First-principles data

1. α-cristobalite SiO2(101) with 4.9 single silanols per nm², reaction O-Sn(NMe2)2(OH)* + H2O → O-Sn(NMe2)(OH)2* + HNMe2 (co-reactant's ligand exchange; following O-H* + Sn(NMe2)4 → O-Sn(NMe2)3* + HNMe2 and then O-Sn(NMe2)3* + H2O → O-Sn(NMe2)2(OH)* + HNMe2; the grafted Sn is bonded to one O of the surface), 1.63 nm² cell: HSE06-D3(BJ)//r2SCAN+rVV10 with a ωB97M-V cluster correction (remark: r2SCAN+rVV10 missed its lab check on barriers) intrinsic activation energy (adsorbed state to transition state) 0.44 eV, saddle-point energy relative to the reactant asymptote -0.34 eV, activation barrier for the reverse reaction, starting from the adsorbed products 1.05 eV, overall barrier for reaction and desorption, taken as the largest uphill energy difference from any earlier to any later state 1.21 eV
2. dimerized Si(100)-(2×1) with one terminal Si-H bond per dimer atom, etch step (*Si)2(*SiH)Si• + CCl4(g) → (*Si)2(*SiH)SiCl + CCl3(g) (the dangling bond taking Cl from CCl4), supercell cross-section 1.18 nm²: r2SCAN+rVV10 (remark: this method missed its lab check on barriers; no saddle was found; semilocal DFT tends to lower or remove radicals' barriers; the barrier from the intact adsorbed state is unknown) activation energy barrier with the start of the path taken as zero 0.00 eV, overall reaction barrier, taken as the greatest climb from any state to a later one on the energy profile including desorption 0.21 eV